Compound & Space group & Method & Result \\
\hline
Hf$_2$VAu & P4/nmm & r2SCAN meta-GGA & calculated density 13.43 g/cm^3; signed distance to the hull of all other phases (positive above) 49 meV/atom; energy of cohesion 5.50 eV/atom; Fermi-level density of states 0.67 per eV per atom \\
NiSc$_2$O$_5$ & P2$_1$/m & r2SCAN+U & calculated density 4.30 g/cm^3; signed distance to the hull of all other phases (positive above) 270 meV/atom \\